{"formula": "the second intermediate in the aqueous cleavage of the Ge-Si bond of Ge(SiH3)(OH)2-SiH3 (a cluster model of SiGe) by OH⁻", "case": "2 further explicit waters, etchant at 1 mol/L, associative path; at this point: with the bond broken and a new group on the center", "xc": "B3LYP-D4/C-PCM", "Ge–Si_LG distance (LG: leaving group) [Å]": 4.107}